Computed values

DFT-r2SCAN gives Ba1 La2 Si6 (space group #191) an electrons per atom (filled shells, Si 3p) of 2.9 and a band centre from the Fermi level (filled shells, Si 3p) of -3.79 eV.
r²SCAN+rVV10 gives Tl2Cu2PuSe4 (space group C2/m) an electrons per atom (filled shells, Tl 6s) of 1.9, a band centre from the Fermi level (filled shells, Tl 6s) of -5.05 eV, an electrons per atom (filled shells, Tl 6p) of 0.9, an electrons per atom (filled shells, Cu 3d) of 9.7, a band centre from the Fermi level (filled shells, Cu 3d) of -2.34 eV and an electrons per atom (filled shells, Pu 6d) of 2.5.
DFT-r2SCAN gives Co1 Cr1 Ir3 (space group #2) an electrons per atom (filled shells, Cr 3d) of 5.0, a band centre from the Fermi level (filled shells, Cr 3d) of -2.34 eV, an electrons per atom (filled shells, Co 3d) of 7.7, a band centre from the Fermi level (filled shells, Co 3d) of -2.65 eV, an electrons per atom (filled shells, Ir 5d) of 7.9 and a band centre from the Fermi level (filled shells, Ir 5d) of -3.88 eV.
r²SCAN+rVV10 predicts that C8H20I4N4Zn (space group P-1) has an electrons per atom (filled shells, C 2p) of 2.9, a band centre from the valence band top (filled shells, C 2p) of -5.58 eV, an electrons per atom (filled shells, I 5p) of 5.3 and a band centre from the valence band top (filled shells, I 5p) of -1.18 eV.
DFT-r2SCAN predicts that La1 Sn1 Sr1 (space group #194) has an electrons per atom (filled shells, La 5d) of 2.5, a band centre from the Fermi level (filled shells, La 5d) of -1.75 eV, an electrons per atom (filled shells, La 4f) of 0.1, a band centre from the Fermi level (filled shells, La 4f) of -1.34 eV, an electrons per atom (filled shells, Sn 5s) of 1.5 and a band centre from the Fermi level (filled shells, Sn 5s) of -7.31 eV.
DFT-r2SCAN predicts that CrFeCoNi (space group Pm) has an electrons per atom (filled shells, Cr 3d) of 5.0, a band centre from the Fermi level (filled shells, Cr 3d) of -2.63 eV, an electrons per atom (filled shells, Fe 3d) of 6.7, a band centre from the Fermi level (filled shells, Fe 3d) of -3.07 eV, an electrons per atom (filled shells, Co 3d) of 7.8 and a band centre from the Fermi level (filled shells, Co 3d) of -2.57 eV.
DFT-r2SCAN gives Ge1 Sc6 Sn2 (space group #189) an electrons per atom (filled shells, Sc 3d) of 1.9, a band centre from the Fermi level (filled shells, Sc 3d) of -1.57 eV, an electrons per atom (filled shells, Sn 5s) of 1.4, a band centre from the Fermi level (filled shells, Sn 5s) of -7.81 eV, an electrons per atom (filled shells, Sn 5p) of 3.5 and a band centre from the Fermi level (filled shells, Sn 5p) of -2.41 eV.
r²SCAN+rVV10 predicts that Ag3 Br6 Gd1 (space group #5) has an electrons per atom (filled shells, Ag 4d) of 9.9, a band centre from the valence band top (filled shells, Ag 4d) of -2.37 eV, an electrons per atom (filled shells, Gd 5d) of 1.7, an electrons per atom (filled shells, Gd 4f) of 7.1, a band centre from the valence band top (filled shells, Gd 4f) of -4.94 eV and an electrons per atom (filled shells, Br 4p) of 5.4.
DFT-r2SCAN gives Ba1 Zn5 (space group #62) an electrons per atom (filled shells, Ba 5p) of 6.0, a band centre from the Fermi level (filled shells, Ba 5p) of -13.79 eV, an electrons per atom (filled shells, Zn 3d) of 10 and a band centre from the Fermi level (filled shells, Zn 3d) of -7.45 eV.
DFT-r2SCAN gives Cr4 Ga3 N3 Zr2 (space group #15) an electrons per atom (filled shells, Ga 4p) of 2.4, a band centre from the Fermi level (filled shells, Ga 4p) of -4.12 eV, an electrons per atom (filled shells, N 2p) of 4.1 and a band centre from the Fermi level (filled shells, N 2p) of -6.17 eV.
DFT-r2SCAN gives As3 Ca2 Pd1 Rh4 (space group #115) an electrons per atom (filled shells, Rh 4d) of 8.4, a band centre from the Fermi level (filled shells, Rh 4d) of -2.84 eV, an electrons per atom (filled shells, Pd 4d) of 9.3, a band centre from the Fermi level (filled shells, Pd 4d) of -3.16 eV, an electrons per atom (filled shells, As 4s) of 1.6 and a band centre from the Fermi level (filled shells, As 4s) of -12.15 eV.
r²SCAN+rVV10 predicts that Na3 Np1 Te8 Y3 (space group #166) has an electrons per atom (filled shells, Y 4d) of 1.8, an electrons per atom (filled shells, Np 6d) of 2.3, an electrons per atom (filled shells, Np 5f) of 4.0, a band centre from the valence band top (filled shells, Np 5f) of -0.87 eV, an electrons per atom (filled shells, Te 5s) of 1.7 and a band centre from the valence band top (filled shells, Te 5s) of -10.10 eV.
DFT-r2SCAN predicts that B4 Mo1 Ta1 W2 (space group #25) has an electrons per atom (filled shells, B 2p) of 2.5 and a band centre from the Fermi level (filled shells, B 2p) of -5.81 eV.
DFT-r2SCAN predicts that Ge1 In1 Pd6 (space group #123) has an electrons per atom (filled shells, Pd 4d) of 9.3, a band centre from the Fermi level (filled shells, Pd 4d) of -2.63 eV, an electrons per atom (filled shells, In 5s) of 1.1, a band centre from the Fermi level (filled shells, In 5s) of -5.95 eV, an electrons per atom (filled shells, In 5p) of 1.9 and a band centre from the Fermi level (filled shells, In 5p) of -3.63 eV.
DFT-r2SCAN predicts that La1 Mn2 Si1 (space group #160) has an electrons per atom (filled shells, La 5d) of 2.3, a band centre from the Fermi level (filled shells, La 5d) of -2.04 eV, an electrons per atom (filled shells, La 4f) of 0.1, a band centre from the Fermi level (filled shells, La 4f) of -1.74 eV, an electrons per atom (filled shells, Mn 3d) of 5.6 and a band centre from the Fermi level (filled shells, Mn 3d) of -3.61 eV.
DFT-r2SCAN predicts that Ca5 Pd1 (space group #51) has an electrons per atom (filled shells, Pd 4d) of 9.7 and a band centre from the Fermi level (filled shells, Pd 4d) of -3.01 eV.